Cu1 Ga2 Ir2 Ni1 Ti2 in P-4m2, neutral iridium antisite on the copper site, periodic cell with 32 atoms by GAM -> near-Fermi-level density of states (DOS, window half-width ≈ 0.4 eV) 0.646 states/eV per atom
Fe2 Ni5 Pt2 in C2/m by vdW-DF-cx -> near-Fermi-level density of states (DOS, window half-width ≈ 0.2 eV) 1.140 states/eV per atom, spin polarization ratio near the Fermi energy -68.76 %, maximum atom-resolved spin moment 2.833 μB
Cl6 K1 Mn1 Sb1 in P312, neutral hydrogen at an interstitial site, periodic cell with 27 atoms by HLE16 (remark: doubtful) -> computed largest Eg near the Fermi energy 1.766 eV
LaAlGe in P63/mmc, In substituting for Al, 1 in 12 by DFT (LDA) -> near-Fermi-level density of states (DOS, window half-width ≈ 0.4 eV) 0.426 states/eV per atom
Ga3 N2 P1 in P3m1, neutral gallium-site vacancy (next to 1 N), 24-atom simulation cell, with respect to the elemental phases by TM (remark: doubtful: it includes the strain energy of another functional's geometry) -> formation energy 1.45 eV
Au1 Nb8 in I4/mmm, (110) slab, 6.8-Å-thick slab by DFT-r2SCAN -> surface energy σ 2.67 J/m²
Ni2 P2 Ta1 in P-3m1 by DFT-PBEsol -> near-Fermi-level density of states (DOS, window half-width ≈ 0.2 eV) 0.545 states/eV per atom, Voigt–Reuss–Hill shear modulus 65.08 GPa, Young's modulus (Voigt–Reuss–Hill average) 176.9 GPa, elastic stiffness c11 314.3 GPa, elastic stiffness c12 149.2 GPa, elastic stiffness c13 161.9 GPa
ordered CdSe0.5Te0.5 in P4/nmm by vdW-DF3-opt2 -> near-Fermi-level density of states (DOS, window half-width ≈ 0.2 eV) 0.357 states/eV per atom